{"formula": "Co_5/TiN(100) (clean surface)", "case": "not reacted with the substrate", "xc": "RPBE", "remark": "the same calculation in r2SCAN+rVV10 missed its lab check", "energy of the heaped or upright form less the flat-lying form [eV]": -1.05}
{"formula": "a 5-atom Ru cluster on bare α-Al2O3(0001)", "case": "unreacted with the surface", "xc": "rev-vdW-DF2", "remark": "the same calculation in r2SCAN+rVV10 missed its lab check; the flat form isn't level", "energy of the heaped or upright form less the flat-lying form [eV]": -0.32}